First-principles data

compound & space group & case & theory & remark & result \\
\hline
Y$_{5}$Ir$_{2}$O$_{12}$ & C2/m & - & r²SCAN+rVV10 & - & calculated density 6.80 g/cc; E$_{hull}$ (compound itself excluded from the hull) 13 meV per atom; cohesive energy 6.66 eV/atom \\
Mo3Ir & Pm-3n & (221) surface & GGA-PBEsol & - & work function φ 4.43 eV \\
Nb6Si5 & Ibam & - & r²SCAN & - & bulk modulus K 197 GPa \\
Ca$_{2}$AlO$_{3}$Cl & P4/nmm & - & r²SCAN+rVV10 & - & G-modulus 56 GPa; Young's modulus of elasticity 133 GPa \\
Cs$_{4}$K$_{2}$Au & I4/mmm & - & r²SCAN & - & bulk modulus K 3 GPa \\
Hg$_{2}$Ru$_{2}$O$_{7}$ pyrochlore & - & - & r²SCAN & - & net spin moment 0.00 μ_B/atom \\
NiGa$_{15}$Bi$_{8}$P$_{8}$ & C2 & - & r²SCAN+rVV10 & - & largest site-resolved magnetic moment 0.64 μ_B; magnetic polarization J 0.00 T; abs(P(E$_{F}$)) 0.00 %; energy of the lowest non-ferromagnetic order relative to the ferromagnetic state -27 meV per magnetic atom \\
CoTh$_{3}$Te$_{2}$(101) slab & Cmcm & - & r²SCAN & - & surface energy γ 0.84 J m-2 \\
LuBi$_{3}$Ta$_{12}$O$_{36}$(001) slab & Cm & - & r²SCAN & - & surface energy γ 1.16 J m-2 \\
La$_{2}$MgMoO$_{6}$ & P$\bar{1}$ & - & HSE & - & calculated band-gap energy 1.78 eV \\
Cu6AlO8 & Immm & - & r²SCAN & the magnetic order is undecided & net spin moment 0.07 μ_B/atom \\
LaBiO$_{4}$ & C2/c & sulfur in an interstitial position & the study of a defect (r²SCAN, against HSE06's band edges) & - & ΔE$_{f}$ of the defect at midgap under optimal growth conditions for its formation 4.75 eV; energy to form the interstitial from its elemental reservoir at a mid-gap Fermi level -2.60 eV \\